compound & symmetry & system & theory & remark & ⁷³Ge isotropic HF parameter a [MHz] & b(⁷³Ge) (hyperfine tensor with A∥ = a + 2b) [MHz] \\
\hline
diamond-cubic Ge & No. 227 & complex of substitutional sulfur and substitutional indium (S_Ge–In_Ge), at the measured lattice, charge 0, spin 1/2, about C3v symmetry, nucleus: Ge with 4 Ge at 2.45 Å, 7.93 Å from the atom with the most spin, mean of 6 alike & HSE & the cell is far too small for this state; sensitive to the k-mesh; the isotropic part lacks core polarization & -12.1 & -0.24 \\
alpha-quartz GeO2 & P3121 & Hf on Ge's site next to Hf on Ge's site, charge +1, spin 1/2, about C1 symmetry, nucleus: Ge with 4 O at 1.73 to 1.74 Å, 3.36 Å from the atom with the most spin & DD-PBE0 on HSE06 geometries & a lower, rearranged state exists; the isotropic part lacks core polarization & 0.58 & -0.07 \\